According to DFT-r2SCAN, CaZrO (space group P3̄m1) has a ΔEf of -1.8 eV per atom.
According to DFT-r2SCAN, Ag(BF₄)F (space group P4/n) has a ΔEf of -2.3 eV per atom.
According to DFT-r2SCAN, Ba₃Mo₂As₄ (space group Cm) has a ΔEf of -0.9 eV per atom.
According to r2SCAN+rVV10, Be₄SnS₄ (space group R3m) has a ΔEf of -0.9 eV per atom.
According to DFT-r2SCAN, Y7B (space group Cmcm) has a ΔEf of -0.1 eV per atom.
At the DFT-r2SCAN level, TcNi2B2 (space group C2/m) shows a ΔEf of -0.3 eV per atom.
According to r2SCAN+U, cobalt(II) oxide (space group P4₂/mmc) has a ΔEf of -1.0 eV per atom. In experiments on CoO (Fm-3m), the formation enthalpy is -237.9 kJ/mol.
According to r2SCAN+rVV10, HfIrSiTe₆ (space group P2₁/m) has a ΔEf of -0.5 eV per atom.
At the DFT-r2SCAN level, LiSm₂YTe₅ (space group C2/m) shows a ΔEf of -1.6 eV per atom.
According to r2SCAN+rVV10, LaSbTe₃ (space group P2₁/m) has a ΔEf of -1.0 eV per atom.
At the rev-vdW-DF2 level, GeAs₂S (space group P3̄m1) shows a ΔEf of -0.1 eV per atom.
At the DFT-r2SCAN level, strontium diazenide (space group I4/mmm) shows a ΔEf of -0.7 eV per atom.
According to DFT-r2SCAN, TiMo₂In (space group P4/nmm) has a ΔEf of -0.1 eV per atom.
According to DFT-r2SCAN, Li₃WO₄(OH) (space group Cc) has a ΔEf of -2.2 eV per atom.
According to DFT-r2SCAN, BaYCuO₃ (space group Pnma) has a ΔEf of -2.6 eV per atom.
At the DFT-r2SCAN level, LaZrO2 (space group P3) shows a ΔEf of -3.0 eV per atom.
At the r2SCAN+rVV10 level, arsenic telluride (space group P6₃cm) shows a ΔEf of 0.0 eV per atom. Experiment gives As2Te3 (C2/m) a formation enthalpy of -38 kJ/mol.
At the DFT-r2SCAN level, Ba2Ge2Bi (space group Pmn21) shows a ΔEf of -0.7 eV per atom.
According to r2SCAN+U+rVV10, MnFeO₂(OH) (space group Cmc2₁) has a ΔEf of -1.7 eV per atom.
According to r2SCAN+rVV10, SiB₂O₅ (space group P3₁21) has a ΔEf of -2.7 eV per atom.
At the r2SCAN+U level, double perovskite CaMnTi₂O₆ (space group P4₂mc) shows a ΔEf of -3.1 eV per atom.
According to DFT-r2SCAN, LaRuH6 (space group P2/c) has a ΔEf of -0.3 eV per atom.
At the r2SCAN+rVV10 level, nickel(II) sulfide (space group F4̄3m) shows a ΔEf of -0.4 eV per atom. In experiments on NiS (millerite, R3m), the formation enthalpy is -0.425 eV/atom (298.15 K).
According to DFT-r2SCAN, Mn₂RhO₆ (space group P3̄1m) has a ΔEf of -1.6 eV per atom.